Calculated properties

At the RPBE//rev-vdW-DF2 level, the reaction MoO(OH)I2* → MoO2I2* + H* on Mo(110) (remark: this method puts whole depositions too far uphill) shows a reaction energy for separately adsorbed reactants and products of -1.06 eV.
At the rev-vdW-DF2 level, cyclo[CCCH2CH2CHCHCH2CH2](ads) + O(ads) → cyclo[CCCH2CH2CHCHCH2CH](ads) + OH(ads) on Ru(0001) (remark: not checked against measurements) shows a reaction energy for separately adsorbed reactants and products of 0.39 eV.
According to rev-vdW-DF2//r2SCAN+rVV10, the reaction O-H* + Zr(NEtMe)4 → O-Zr(NEtMe)3* + HNEtMe (first ligand exchange) on α-cristobalite SiO2(101) surface with a single-silanol density of 4.9 nm⁻² (1.63 nm² cell) (remark: not checked against measurements) has a reaction energy ΔE, separated reactants → separated products, at the most favorable site found of -1.87 eV.